gaseous Ge(NH2)(dmamp) (name: amido(1-dimethylamino-2-methyl-2-propoxo)germanium) was studied in ωB97M-V//ωB97X-D3(BJ), where its Ge 4p share of the orbital emptied by vertical ionization equals 26 %, its N 2p share of the orbital emptied by vertical ionization equals 25 %, its Ge 4s share of the orbital emptied by vertical ionization equals 23 %, its O 2p share of the orbital emptied by vertical ionization equals 14 %, its C 2p share of the orbital emptied by vertical ionization equals 5 % and its root-mean-square radius of the orbital emptied by vertical ionization equals 2.0 Å.